tetragonal HZO (I41/a); PBE0@PBE; computed widest gap in the density of states around E_F: 6.984 eV; computed highest occupied to lowest unoccupied eigenvalue gap: 6.984 eV
tetragonal Sc2YZn (P4mm), neutral missing Sc atom (13-fold site), supercell size: 32 atoms; HSE06; density of states within about 0.4 eV of the Fermi energy: 0.978 states/eV per atom
Ba2Pt3 (Cmce); r²SCAN+D3(BJ); density of states within about 0.2 eV of the Fermi energy: 0.288 states/eV per atom
NiAu2Zn3 (P4/mmm); SG4; density of states within about 0.4 eV of the Fermi energy: 0.354 states/eV per atom
orthorhombic Mg4STe3 (Pmn21), substitutional Se on the S site, 1-in-4 replacement; r²SCANh; computed widest gap in the density of states around E_F: 3.557 eV; computed highest occupied to lowest unoccupied eigenvalue gap: 3.557 eV
t-sodium thioantimonate; LDA; computed lowest direct band-gap energy E_dir: 1.852 eV
tetragonal GeLaNPd (P4/nmm); PBEsol+DMFT; max. long-lived d moment (PM state): 0.023 μB; maximum equal-time d-shell moment: 0.737 μB; quasi-particle mass in units of the bare band mass: 1.012
trigonal Hf2Se8TiZr (P3m1), neutral interstitial F, 36-site supercell, all Δμ = 0 relative to the elemental phases; rVV10; E_form: -1.85 eV